DFT results

GGA-PBEsol run on tetragonal NbPb2CGe2 (I-4m2) finished: calculated band gap = 0.00 eV
GGA-PBEsol run on orthorhombic Ra3CaO4 (Cmmm) finished: mean electron mass = 0.51 electron masses
r²SCAN run on tetragonal Pb4HgS3Se2 (I4mm) finished: volume = 26.8 Å³ per atom
EV93 run on triclinic CuPbAsO4 (P-1), ε_biax = +1.5% in the (001) plane finished: calculated band gap = 2.13 eV